Calculated properties

V₂W₄O₁₇ [C2/m] by r²SCAN -> bulk modulus B 51 GPa
CsIr₄Al₃Ge [P4/nmm] by r²SCAN -> ρ_calc 10.60 g/cm³, ΔE vs. competing phases 18 meV per atom, cohesive energy 5.66 eV/atom, DOS at EF 0.21 per eV per atom
PbLu₂S₄ [Fd3̄m] by r²SCAN -> cell volume per atom 27.0 A^3/atom
ZnSi₅P [P3̄m1] by HSE -> computed minimum direct energy gap 1.32 eV
Na₃SrTaO₅ [P1̄], calcium substitutional on sodium by the study of a defect in HSE06 (with r2SCAN's lattice and size correction) -> HSE06 dopant donor ionization energy EC − ED 0.66 eV, defect acceptor charge transition level (CTL) relative to EV from the HSE06 hybrid functional 5.15 eV, deepest defect transition level measured from the nearer of the VBM and CBM (HSE06) 0.66 eV
K₇LiPb₈O₁₂ [R3], neutral missing lead atom by r²SCAN -> ΔM_tot per vacancy 0.45 μ_B
Be₂Ge₂AsP₃ [C2] by HSE -> computed bandgap energy 1.48 eV
Cu₂ZnSiSe₂S₂ [C2] by an optimally tuned hybrid (PBE-based, with a spin-orbit correction) -> computed energy difference ΔEg between the smallest direct and fundamental band gaps using the optimally tuned (OT) hybrid 0.00 eV
ZnSb₂O₄ [P4₂/mbc], (110) surface by r²SCAN -> specific surface energy 0.26 J/m2
LiZr₂N₃ [Immm], (103) surface by r²SCAN -> specific surface energy 1.26 J/m2
Na₂GaRhSe₄ [P2/m] by HSE -> cell volume per atom 22.0 A^3/atom
RhZn [Pm-3m] by r²SCAN -> ρ_calc 10.50 g/cm³, ΔE vs. competing phases -41 meV per atom, cohesive energy 3.89 eV/atom, DOS at EF 0.47 per eV per atom
ScAsS₃ [Pnma], (001) surface by r²SCAN -> ionization potential (IP) 6.13 eV
Y₃Co₂B₂N₃ [I4/mmm] by r²SCAN -> net magnetic moment μ 0.00 μ_B/atom
Pt₂As [P6₃/mmc], (101̄2) surface by r²SCAN (remark: perhaps lowered by a distortion) -> specific surface energy 1.17 J/m2
TiV₂C₂ [R3̄m], (011̄5) surface by LDA -> specific surface energy 2.57 J/m2
Y₃IrGe₂ [Cmcm] by r²SCAN -> cell volume per atom 22.4 A^3/atom
Be₂GeSiAs₄ [I4̄] by r²SCAN -> modulus of rigidity (G) 61 GPa, Young's modulus E 142 GPa
Mg₂₂Ti₆O₂₇ [R3̄m] by HSE -> computed bandgap energy 0.41 eV
AgTaF₈ [Cmcm] by DD-RSH-CAM with spin-orbit coupling -> computed lowest direct band-to-band transition energy minus band gap in DD-RSH-CAM 0.00 eV
Ti₂VCrSi₈ [P3₂21] by r²SCAN -> net magnetic moment μ 0.04 μ_B/atom
Y₃Ru₄Al₁₂ [P6₃/mmc], (101̄0) surface by RPBE -> N adsorption energy (RPBE) -1.06 eV
Zn12ScZrTi4O7N11 [Pc], (010) surface by r²SCAN (remark: on (010), C next to Sc, H to O and Sc) -> r²SCAN barrier height ΔE‡ for dissociating adsorbed CH₄ 0.84 eV, r²SCAN barrier height Eb for dissociative chemisorption of gaseous CH₄ 0.47 eV, r2SCAN TS energy for CH₄ dissociation relative to the gas-phase molecule and clean surface 0.47 eV
NaAlO₂ [I4̄2d] by r²SCAN -> cell volume per atom 12.1 A^3/atom